First-principles data

At the DFT-PBE level, VNbMo2O10 (space group P4mm) (+2.4% [001]/[100] shear strain) shows a magnetic moment of 0.01 μB/atom.

At the DFT-r2SCAN level, LiPbTiH6 (space group F-43m) shows a magnetic moment of 0.09 μB/atom.

At the DFT-r2SCAN level, GdRuNiSi2 (space group I-4m2) shows a magnetic moment of 1.45 μB/atom.

At the DFT-r2SCAN level, CsMnPO4 (space group Pnma) shows a magnetic moment of 0.00 μB/atom.

At the DFT-PBE level, Co3Ag3Sn2 (space group Pmm2) (+1% biaxial strain in the (100) plane) (remark: doubtful: the k-mesh, or the interpolation on it, may be too coarse) shows a magnetic moment of 0.59 μB/atom.

According to DFT-PBEsol, Ta2Cr3NbC6 (space group Pmmm) (+0.75% uniaxial strain parallel to [010]) has a magnetic moment of 0.52 μB/atom.

At the WC level, Mn3Se2 (space group P4mm) shows a magnetic moment of 1.53 μB/atom.

According to LAK, SrMnSi2 (space group I4/mmm) (external pressure of 4 GPa) has a magnetic moment of 0.64 μB/atom.